Computed values

- amorphous SiO2 with 4.1 Si-CH3 per nm², band of the symmetric Si-C stretch of CH3 bonded to Si (one mode per cell), 1.5 nm² cell: rev-vdW-DF2 (remark: such values missed their lab check in r2SCAN+rVV10; one small patch, and a learned potential made the glass; less sure, as it couples to atoms that were held) ω_harm 673 cm^-1